First-principles data

C36H28N2NiO2 in P-1, No. 2 / r2SCAN+rVV10 / energy above the convex hull: 166 meV/atom / cohesive energy per atom: 5.32 eV per atom / D_calc: 1.48 g/cm^3
Ca3Cu8Ga3 in C2/m, No. 12 / r2SCAN / real relative permittivity (n² − k²) at 633 nm: -11 / absorptive part ε2 of the complex permittivity for 633 nm light: 14
Ni8AlSi2 in Immm, No. 71 / r2SCAN / width of the hyperbolic region: 0.00 eV / interband ε2 averaged over 800–2500 nm: 50
AgSbS in Pnma / r2SCAN+rVV10 / bulk modulus K: 50 GPa
NaLaCu2P2 in P-3m1 / r2SCAN / occupied P 3p band centre relative to EF: -3.05 eV
La4Sb2N2S in C2/m, No. 12 / r2SCAN+rVV10 / n(Sb 5p) per atom summed over filled states: 3.6 / occupied Sb 5p band centre relative to EF: -2.14 eV / n(N 2p) per atom summed over filled states: 3.8 / occupied N 2p band centre relative to EF: -2.37 eV / n(S 3p) per atom summed over filled states: 4.5 / occupied S 3p band centre relative to EF: -3.94 eV
K2ZnAt4O12·2H2O in C2 / r2SCAN / Vzz at the Zn nucleus: -5.38 ×10²¹ V/m² / electric field gradient asymmetry η at the zinc nucleus: 0.52 / magnitude of the Zn quadrupole coupling constant: 15.9 MHz / maximum zinc nuclear quadrupole resonance (NQR) frequency: 4.54 MHz
Li4IBr2Cl in Pmn2_1, No. 31 / r2SCAN+rVV10 / energy offset between the first and second valence bands: 0.00 eV
La2IrSi in Amm2, No. 38 / r2SCAN / interband ε2 averaged over 800–2500 nm: 36
KThReN4 in P2_1/m, No. 11 / r2SCAN / me*: 1.60 mₑ
Ba3Pd2Sb4 in C2/m, No. 12 / r2SCAN+rVV10 (remark: metallic, and in good metals electrons carry most of the heat) / Pugh's ductility index (B/G): 2.13 / longitudinal sound velocity: 3.54 km/s / S-wave velocity VS: 1.90 km/s / average acoustic velocity: 2.13 km/s / Debye temperature: 201 K / minimum lattice thermal conductivity: 0.41 W/(m K)
ErGa2 in P6/mmm / r2SCAN / bulk resistivity times mean free path along the axis where the product is largest: 18.1 ×10⁻¹⁶ Ω m²